| Crystal | Symmetry | Functional | Result |
|---|---|---|---|
| Na₃Sc₂SbS₆ | #12 | DFT-r2SCAN | electron mass 12° off the [101] direction 1.1 m0; effective electron mass in the b direction 1.6 m0; electron mass 14° off the [101̄] direction 1.6 m0 |
| FePdF6 | R-3 | r²SCAN+U | electron eff. mass (ab plane) 1.8 m0; electron effective mass along the c axis 1.6 m0 |
| Na₂AgBi | #63 | r²SCAN+rVV10 | effective electron mass in the b direction 0.16 m0; electron effective mass along [100] 0.26 m0; electron effective mass along the c axis 0.34 m0 |
| RbCd(SCN)₃ | #14 | DFT-r2SCAN | me* (17° from [001]) 1.8 m0; CB effective mass me* at 17° from the a* direction 2.7 m0; effective electron mass in the b direction 4.3 m0 |
| Zn₂Mn₂Nb₂O₉ | #165 | r²SCAN+U | electron eff. mass (ab plane) 0.57 m0; electron effective mass along the c axis 1.1 m0 |
| Dy₃GaO₆ | #36 | DFT-r2SCAN | electron effective mass along the c axis 0.44 m0; electron effective mass along [100] 0.46 m0; effective electron mass in the b direction 0.48 m0 |
| C7H5CuN5O3 | P-1 | r²SCAN+rVV10 | effective mass of electrons in the [11̄0] direction 50 m0 |
| Cu2NiSn3S8 | R-3m | DFT-r2SCAN | electron eff. mass (ab plane) 0.72 m0; electron effective mass along the c axis 0.79 m0 |
| KFeScS₃ | #11 | DFT-r2SCAN | effective mass of electrons in the [101] direction 8.2 m0; effective electron mass in the b direction 29 m0 |
| Rb₂AgHg₂Cl₈ | #12 | r²SCAN+rVV10 | effective electron mass in the b direction 1.6 m0 |
| C₆H₇NO₆S₂ | #2 | r²SCAN+rVV10 | effective mass of electrons (10° from the normal to the a–c plane) 2.9 m0; electron effective mass at 15° from the a axis 6.2 m0; electron mass 19° off the [101] direction 15 m0 |
| Ag2TeS | Cm | r²SCAN+rVV10 | CB effective mass me* at 8° from the a* direction 0.065 m0; me* (8° from [001]) 0.48 m0; effective electron mass in the b direction 0.66 m0 |
| Mg₃FeSi₂O₈ | #14 | r²SCAN+U | me* (5° from c*) 10 m0; electron effective mass at 5° from the a axis 16 m0 |
| C₇H₁₂N₂O₃ | #2 | r²SCAN+rVV10 | electron mass 4° off the [101̄] direction 4.0 m0; electron mass 9° off the [101] direction 5.4 m0; effective mass of electrons (9° from the normal to the a–c plane) 13 m0 |
| Li₂FeTeO₆ | #1 | r²SCAN+U | electron effective mass along the c axis 1.6 m0; electron effective mass at 5° from the a axis 7.6 m0 |
| Li₂BaCaAs₂ | #164 | DFT-r2SCAN | electron eff. mass (ab plane) 0.37 m0; electron effective mass along the c axis 1.5 m0 |